Computed values

C1 F3 Li1 O3 S1 (P21/c, No. 14) / r2SCAN+rVV10 / elastic tensor component C11: 22.7 GPa / elastic tensor component C12: 12.0 GPa / elastic tensor component C13: 11.0 GPa / elastic tensor component C22: 30.9 GPa / elastic tensor component C23: 15.6 GPa / elastic tensor component C33: 30.5 GPa